DFT results

## low-density amorphous structure of InGaZnO4 at 5.24 grams per cubic centimetre, O atom (neighbours Ga at 1.85 Å (which has 4 O), Zn at 1.91 Å (3 O), Zn at 2.06 Å (4 O), Zn at 2.08 Å (3 O); 3.04 Å from the defect) at an O vacancy (charge 0; the missing O was bonded to 1 Ga and 3 Zn; nearest metals Ga at 1.6 Å, Zn at 1.7 Å, Zn at 2.5 Å, Zn at 2.6 Å and Zn at 3.7 Å), convolved with a 1 eV broadening function, energies calibrated on the observed peak of ZnO
LAK with a full core hole on r²SCAN geometries results
remark: such values missed their lab check; a learned potential made the glass
onset energy of the oxygen K-edge NEXAFS spectrum at the 0.25 Mb level: 532.26 eV
centroid energy of the O K-edge absorption spectrum between 528 and 548 eV: 538.58 eV
energy of the 1st of 3 peaks in the oxygen K-edge X-ray absorption spectrum: 533.3 eV
absorption peak position E_peak at the O K edge (peak 2 of 3): 535.5 eV
E_peak (O K-edge absorption, peak 3 of 3): 543.9 eV

## amorphous In-Zn oxide (In:Zn = 1:1), O atom (of a hydroxyl; neighbours Zn at 1.96 Å (which has 5 O), Zn at 2.05 Å (4 O), In at 2.25 Å (5 O); H at 0.976 Å; 0.98 Å from the defect) at interstitial H (charge +1; as a hydroxyl; nearest metals Zn at 2.3 Å, Zn at 2.5 Å, In at 2.7 Å, Zn at 2.7 Å and In at 2.9 Å), 1 eV broadening, energy scale calibrated to ZnO's measured peak
LAK with a full core hole on r²SCAN geometries results
remark: such values missed their lab check; a learned potential made the glass; includes a lasting rearrangement of the glass
onset energy of the oxygen K-edge NEXAFS spectrum at the 0.25 Mb level: 533.94 eV
centroid energy of the O K-edge absorption spectrum between 528 and 548 eV: 539.33 eV
energy of the 1st of 2 peaks in the oxygen K-edge X-ray absorption spectrum: 537.5 eV
absorption peak position E_peak at the O K edge (peak 2 of 2): 544.4 eV

## amorphous multicomponent oxide with In, Ga and Zn cations in a mole ratio of 4:2:3, O atom (neighbours Ga at 1.84 Å (which has 4 O), Ga at 1.84 Å (4 O), In at 2.20 Å (6 O)), defect-free, melt-quenched sample 3, broadened by 1 eV, energy scale aligned to the experimental peak of ZnO
LAK with a full core hole on r²SCAN geometries results
remark: such values missed their lab check; a learned potential made the glass
onset energy of the oxygen K-edge NEXAFS spectrum at the 0.25 Mb level: 532.64 eV
centroid energy of the O K-edge absorption spectrum between 528 and 548 eV: 538.42 eV
energy of the 1st of 3 peaks in the oxygen K-edge X-ray absorption spectrum: 535.3 eV
absorption peak position E_peak at the O K edge (peak 2 of 3): 537.6 eV
E_peak (O K-edge absorption, peak 3 of 3): 545.7 eV

## amorphous In-Ga-Zn oxide (In:Ga:Zn = 2:1:2), O atom (neighbours Zn at 1.89 Å (which has 4 O), Zn at 2.00 Å (4 O), In at 2.06 Å (6 O), Zn at 2.22 Å (5 O)), defect-free, quenched sample 4, rearranged to a lower form, 1 eV broadening, energy scale calibrated to ZnO's measured peak
r²SCAN with half a core hole results
remark: such values missed their lab check; a learned potential made the glass
onset energy of the oxygen K-edge NEXAFS spectrum at the 0.25 Mb level: 531.81 eV
centroid energy of the O K-edge absorption spectrum between 528 and 548 eV: 538.68 eV
energy of the 1st of 2 peaks in the oxygen K-edge X-ray absorption spectrum: 535.3 eV
absorption peak position E_peak at the O K edge (peak 2 of 2): 540.0 eV

## amorphous multicomponent oxide with In, Ga and Zn cations in a mole ratio of 1:1:2, O atom (neighbours Ga at 1.86 Å (which has 4 O), Zn at 1.96 Å (4 O), In at 2.08 Å (6 O)), no defects, quench no. 4, restructured to lower energy, spectral broadening 1 eV, energy calibration based on the experimental peak position of ZnO
LAK with a full core hole on r²SCAN geometries results
remark: such values missed their lab check; a learned potential made the glass
onset energy of the oxygen K-edge NEXAFS spectrum at the 0.25 Mb level: 532.12 eV
centroid energy of the O K-edge absorption spectrum between 528 and 548 eV: 538.32 eV
photon energy at the only peak of the oxygen K-edge X-ray absorption spectrum: 535.3 eV

## a-Ga2O3, O atom (neighbours Ga at 1.86 Å (which has 4 O), Ga at 1.87 Å (4 O), Ga at 1.89 Å (5 O)), defect-free, melt-quenched sample 1, broadened by 1 eV, energy scale aligned to the experimental peak of ZnO
r²SCAN with half a core hole results
remark: such values missed their lab check; a learned potential made the glass
onset energy of the oxygen K-edge NEXAFS spectrum at the 0.25 Mb level: 533.22 eV
centroid energy of the O K-edge absorption spectrum between 528 and 548 eV: 539.46 eV
energy of the 1st of 3 peaks in the oxygen K-edge X-ray absorption spectrum: 536.8 eV
absorption peak position E_peak at the O K edge (peak 2 of 3): 539.8 eV
E_peak (O K-edge absorption, peak 3 of 3): 547.3 eV

## amorphous In-Ga-Zn oxide (In:Ga:Zn = 1:1:4), O atom (of a hydroxyl; neighbours Zn at 2.00 Å (which has 4 O), Zn at 2.03 Å (4 O), Zn at 2.08 Å (6 O); H at 1.002 Å; 1.0 Å from the defect) at interstitial H (charge +1; as a hydroxyl; nearest metals Zn at 2.4 Å, Zn at 2.4 Å, Zn at 2.5 Å, Zn at 2.7 Å and Zn at 2.8 Å), 1 eV broadening, energy scale calibrated to ZnO's measured peak
LAK with a full core hole on r²SCAN geometries results
remark: such values missed their lab check; a learned potential made the glass
onset energy of the oxygen K-edge NEXAFS spectrum at the 0.25 Mb level: 533.57 eV
centroid energy of the O K-edge absorption spectrum between 528 and 548 eV: 539.69 eV
energy of the 1st of 2 peaks in the oxygen K-edge X-ray absorption spectrum: 539.3 eV
absorption peak position E_peak at the O K edge (peak 2 of 2): 546.0 eV

## a-In2O3, O atom (neighbours In at 2.13 Å (which has 6 O), In at 2.15 Å (5 O), In at 2.18 Å (6 O), In at 2.43 Å (5 O); 3.04 Å from the defect) at an O vacancy (charge +2; the missing O was bonded to 3 In; nearest metals In at 2.1 Å, In at 2.5 Å, In at 3.3 Å, In at 3.4 Å and In at 3.5 Å), convolved with a 1 eV broadening function, energies calibrated on the observed peak of ZnO
r²SCAN with half a core hole results
remark: such values missed their lab check; a learned potential made the glass; includes a lasting rearrangement of the glass
onset energy of the oxygen K-edge NEXAFS spectrum at the 0.25 Mb level: 530.60 eV
centroid energy of the O K-edge absorption spectrum between 528 and 548 eV: 538.19 eV
energy of the 1st of 3 peaks in the oxygen K-edge X-ray absorption spectrum: 533.4 eV
absorption peak position E_peak at the O K edge (peak 2 of 3): 538.7 eV
E_peak (O K-edge absorption, peak 3 of 3): 546.2 eV

## amorphous In-Ga-Zn oxide (In:Ga:Zn = 3:1:2), O atom (neighbours Ga at 1.88 Å (which has 3 O), Zn at 1.96 Å (4 O), In at 2.24 Å (5 O), Zn at 2.31 Å (4 O); 2.24 Å from the defect) at an O vacancy (charge 0; the missing O was bonded to 2 In, 1 Ga and 1 Zn; nearest metals Ga at 1.5 Å, In at 1.9 Å, Zn at 2.0 Å, In at 2.6 Å and Ga at 3.0 Å), 1 eV broadening, energy scale calibrated to ZnO's measured peak
r²SCAN with half a core hole results
remark: such values missed their lab check; a learned potential made the glass
onset energy of the oxygen K-edge NEXAFS spectrum at the 0.25 Mb level: 531.41 eV
centroid energy of the O K-edge absorption spectrum between 528 and 548 eV: 538.54 eV
energy of the 1st of 3 peaks in the oxygen K-edge X-ray absorption spectrum: 533.5 eV
absorption peak position E_peak at the O K edge (peak 2 of 3): 537.3 eV
E_peak (O K-edge absorption, peak 3 of 3): 543.7 eV

## amorphous In-Ga oxide (In:Ga = 1:1), O atom (neighbours Ga at 1.95 Å (which has 3 O), In at 2.23 Å (6 O), In at 2.23 Å (6 O), In at 2.37 Å (6 O); 2.6 Å from the defect) at an O vacancy (charge 0; the missing O was bonded to 1 In and 2 Ga; nearest metals Ga at 1.7 Å, Ga at 1.7 Å, In at 2.5 Å, In at 2.9 Å and Ga at 3.2 Å), 1 eV broadening, energy scale calibrated to ZnO's measured peak
r²SCAN with a full core hole results
remark: such values missed their lab check; a learned potential made the glass
onset energy of the oxygen K-edge NEXAFS spectrum at the 0.25 Mb level: 531.71 eV
centroid energy of the O K-edge absorption spectrum between 528 and 548 eV: 537.94 eV
energy of the 1st of 2 peaks in the oxygen K-edge X-ray absorption spectrum: 532.9 eV
absorption peak position E_peak at the O K edge (peak 2 of 2): 538.9 eV

## amorphous In-Ga-Zn oxide (In:Ga:Zn = 5:1:6), O atom (neighbours Ga at 1.89 Å (which has 4 O), Zn at 2.04 Å (4 O), In at 2.13 Å (6 O), In at 2.44 Å (6 O)), defect-free, quenched sample 1, 1 eV broadening, energy scale calibrated to ZnO's measured peak
r²SCAN with half a core hole results
remark: such values missed their lab check; a learned potential made the glass
onset energy of the oxygen K-edge NEXAFS spectrum at the 0.25 Mb level: 532.01 eV
centroid energy of the O K-edge absorption spectrum between 528 and 548 eV: 538.67 eV
energy of the 1st of 2 peaks in the oxygen K-edge X-ray absorption spectrum: 534.3 eV
absorption peak position E_peak at the O K edge (peak 2 of 2): 537.2 eV